DFT results

1. Li2CuTiO4 [C2/m]: r2SCAN+U, with HSE06's ε∞ highest phonon frequency at Γ with the non-analytical term correction 743 1/cm, static birefringence 6.01
2. SrHfS3 [R-3]: r2SCAN with the gap of HSE06, with independent particles k (film, λ = 193 nm) 1.17, optical constant n of the film at a wavelength of 193 nm 2.36
3. LiAgCuAlSe4 [I-4]: r2SCAN+rVV10 B_0 52 GPa
4. CdSi5As2 [P-4m2], temperature: 300: Boltzmann equation in PET-MAD, on a structure that the potential relaxed and DFT didn't direction-averaged lattice thermal conductivity at room temperature from the phonon BTE with a machine-learning interatomic potential 12.31 W/mK, κ_L,avg (300 K, isotopically pure, BTE, MLIP) 12.62 W/mK, avg. phonon linewidth/frequency (300 K, BTE, ML potential) 0.65 %, coherence (tunnelling) conductivity normalised to total κ_L at room temperature (BTE, MLIP force constants) 0.77 %, proportion of heat-carrying phonon scattering due to 4-phonon interactions at room temperature (Peierls-Boltzmann equation, machine-learning force field) 8.9 %, phonon mean-free-path at a normalised accumulated thermal conductivity of 0.5 at room temperature (Peierls–Boltzmann equation, ML interatomic potential) 52.2 nm
5. CdAlSiAs3 [Cm]: r2SCAN+rVV10 net magnetic moment μ 0.00 μB per atom
6. (10-12) LaS surface [P63/mmc]: r²SCAN surface energy γ 0.87 J/m2
7. Hg2SiTe4 [I-42m]: r2SCAN+rVV10 net magnetic moment μ 0.00 μB per atom
8. (115) Zr4Si7 surface [P-4m2]: r²SCAN electron work function 4.24 eV
9. RhSn [P213]: the Boltzmann equation for a metal (r2SCAN, scaled by Ziman's formula, with PBEsol's spin-orbit correction) ρ_ph(77 K) from Ziman's formula (r2SCAN, with any SOC correction) 8.86 micro-ohm cm
10. (001) TiNb2C3 surface [Immm]: r²SCAN surface energy γ 1.66 J/m2
11. IrZnTl2 [P42/mnm]: r²SCAN volumetric mass density 12.42 g/cc, formation energy ΔE_cp relative to the most competing phases 167 meV/atom, E_coh 3.14 eV per atom
12. Hf6Co23 [Fm-3m]: r²SCAN mean atomic volume 12.8 Å^3/atom
13. CsSbSe4 [P-1]: HSE computed smallest direct gap 1.94 eV, computed band gap in the presence of spin-orbit coupling 1.67 eV
14. BeSnAsP [Cc]: phonons at Γ and the response to a field (r2SCAN) total (electronic + ionic) dielectric constant passed to AMSET 12.5, effective polar optical phonon energy 34 meV
15. Re2Fe3Si8 [I41/a]: HSE computed bandgap energy 1.72 eV
16. CaTaN2 [Fd-3m]: Eliashberg theory (on r2SCAN's linear response, with PBEsol's spin-orbit correction) Sommerfeld constant from r2SCAN with any spin-orbit coupling correction included 3.25 mJ/(mol K²), superconducting transition temperature from anisotropic Eliashberg theory in r2SCAN, including any correction for spin-orbit coupling 3.9 K, dimensionless e-ph coupling constant 0.57, superconducting T_c within the isotropic approximation to Eliashberg theory 3.5 K, r2SCAN Fermi-surface spread of the superconducting gap Δ_k, including any spin-orbit correction 62 %, defect-free London length λ_L calculated with r2SCAN, including the spin-orbit correction if any 60 nm
17. Al2S3 [Cmc21]: HSE net magnetic moment μ 0.00 μB per atom
18. Cu2HgSiSe4 [Pmn21]: r²SCAN E_form -0.35 eV per atom
19. ordered Na0.5Li0.5BC [P-6m2]: r²SCAN r2SCAN electron-phonon coupling constant λ at a doping of 0.1 holes per atom 1.06, Allen–Dynes log-average phonon frequency (0.1 holes/atom, r2SCAN) 57.7 meV, T_c (anisotropic, r2SCAN, 0.1 holes/atom) 113.8 K, r2SCAN superconducting transition temperature at a doping of 0.1 holes per atom 52.9 K
20. NaSnSi2As3 [P63]: r²SCAN mean atomic volume 23.1 Å^3/atom
21. Ge6As2P6Se3 [P31m], carriers: electrons: HSE06 with spin-orbit coupling where it matters, at 300 K n-type DOS effective mass m_d* at the HSE06 level 1.58 m_0
22. Sr3Ni2(CN2)N2 [P-4m2]: r²SCAN net magnetic moment μ 0.00 μB per atom
23. TiRuIrAl [F-43m]: r²SCAN E_form -1.09 eV per atom
24. Li2In2AlGe2As [Imm2]: HSE computed bandgap energy 0.66 eV
25. Ca4BiSb3 [Pm-3m]: r²SCAN mean atomic volume 33.1 Å^3/atom
26. (110) YAg2Zn2(AsO4)3 surface [I41/acd]: r²SCAN surface energy γ 0.80 J/m2
27. ordered In0.5Ga0.25Al0.25Se [P3m1], carriers: electrons: a model fitted to full electron-phonon transport (PBEsol, on bands fitted to HSE06's) n-type PF_max (averaged over directions, model fitted to full electron-phonon matrix elements) 5.5 μW/(cm K²)
28. (100) Li3GaGe2 surface [Cmcm]: r2SCAN+rVV10 electron work function 3.29 eV
29. InSiTe3 [R-3]: r2SCAN+rVV10 G-modulus 15 GPa, Young's modulus E 39 GPa
30. LaSmCu2O4 [R-3m]: HSE (remark: 4f levels left out) computed bandgap energy 3.84 eV
31. BaMoO3 [P4/mmm]: r2SCAN+U computed bandgap energy 0.88 eV
32. ClF [I4mm]: r2SCAN+rVV10 E_form -0.39 eV per atom